First-principles data

With r²SCAN, we obtain for a pair of substitutional copper atoms on the Mo sublattice of Mo (space group Im-3m) (108-site supercell) (remark: not checked against measurements; only an order of magnitude, with no vibrational entropy) an equilibrium log₁₀[c_pair/(c_1 c_2)] in dilute solution at 100 °C (c_1 and c_2 for unpaired atoms, all concentrations per host atom) of 3.8 and an equilibrium log₁₀[c_pair/(c_1 c_2)] in dilute solution at 400 °C (c_1 and c_2 for unpaired atoms, all concentrations per host atom) of 2.4.
With PBEsol on rescaled r²SCAN geometries, we obtain for the Ti_Al + N_i defect complex in CuAl2 (space group I4/mcm) (θ phase structure, 96-site supercell) (remark: not checked against measurements; only an order of magnitude, with no vibrational entropy) an equilibrium log₁₀[c_pair/(c_1 c_2)] in dilute solution at 100 °C (c_1 and c_2 for unpaired atoms, all concentrations per host atom) of 2.5 and an equilibrium log₁₀[c_pair/(c_1 c_2)] in dilute solution at 400 °C (c_1 and c_2 for unpaired atoms, all concentrations per host atom) of 1.9.
Calculations on the W_Ru + C_i defect complex in Ru (space group P6_3/mmc) (96-site supercell) with r²SCAN (remark: not checked against measurements; may not be converged with the k-mesh; only an order of magnitude, with no vibrational entropy) yield an equilibrium log₁₀[c_pair/(c_1 c_2)] in dilute solution at 100 °C (c_1 and c_2 for unpaired atoms, all concentrations per host atom) of 2.7 and an equilibrium log₁₀[c_pair/(c_1 c_2)] in dilute solution at 400 °C (c_1 and c_2 for unpaired atoms, all concentrations per host atom) of 2.0.
Calculations on the H-H pair (interstitial H) in Al (space group Fm-3m) (108-site supercell) with RPBE on rescaled r²SCAN geometries (remark: not checked against measurements; only an order of magnitude, with no vibrational entropy) yield an equilibrium log₁₀[c_pair/(c_1 c_2)] in dilute solution at 400 °C (c_1 and c_2 for unpaired atoms, all concentrations per host atom) of 0.7.
With r²SCAN, we obtain for a pair of substitutional titanium atoms on the Co sublattice of Co (space group Fm-3m) (108-site supercell) (remark: not checked against measurements; r2SCAN overstates cobalt's moment; only an order of magnitude, with no vibrational entropy) an equilibrium log₁₀[c_pair/(c_1 c_2)] in dilute solution at 100 °C (c_1 and c_2 for unpaired atoms, all concentrations per host atom) of 2.0 and an equilibrium log₁₀[c_pair/(c_1 c_2)] in dilute solution at 400 °C (c_1 and c_2 for unpaired atoms, all concentrations per host atom) of 1.5.
Calculations on the Ta-Ta pair (Ta on Cu's site) in Cu (space group Fm-3m) (108-site supercell) with r²SCAN (remark: not checked against measurements; the interaction reaches far, so further shells and periodic images may matter; only an order of magnitude, with no vibrational entropy) yield an equilibrium log₁₀[c_pair/(c_1 c_2)] in dilute solution at 100 °C (c_1 and c_2 for unpaired atoms, all concentrations per host atom) of 4.0 and an equilibrium log₁₀[c_pair/(c_1 c_2)] in dilute solution at 400 °C (c_1 and c_2 for unpaired atoms, all concentrations per host atom) of 2.8.